Formula & Space group & System & Functional & Remark & Result \\
\hline
4H-SiC & P63mc & interstitial C next to interstitial H, in its lowest form at each charge & r2SCAN & not checked against measurements & relaxation volume ΔV$_{rel}$ of the 0 charge state 14.7 Å³; strain derivative of the formation energy in charge state 0 under tensile biaxial strain in the (001) plane -408 meV/%; strain sensitivity of the defect formation energy under [100] uniaxial tensile stress, signed minimum over orientations (q = 0) -219 meV/%; strain derivative of the defect formation energy for uniaxial stress along [100] (tensile strain positive), charge state 0, maximum over defect orientations -51 meV/% \\
rock-salt magnesium oxide & - & silver substituting for magnesium (AgMg), ground-state configuration in each charge state & HSE06 & not checked against measurements & V$_{rel}$ (q = -1, E$_F$ = VBM) 12.0 Å³; ΔV$_{rel}$ (q = -1, E$_F$ = E$_C$) 1.7 Å³; slope of defect formation energy vs. (001) biaxial tensile strain, charge state -1, Fermi level at VBM -170 meV/%; strain sensitivity of the charged-state formation energy at the VBM, q = -1, uniaxial tensile stress along [110], signed per unit tensile strain -81 meV/% \\